First-principles data

According to r2SCAN-L, the tetragonal TaRh (001) surface (P4/nmm) (6.0 Å thin film) has a workfunction of 4.10 eV.
According to HSE, the hexagonal CaPt₂In (101̄0) surface (P6₃/mmc) (7.9 Å thin film) has a workfunction of 3.56 eV.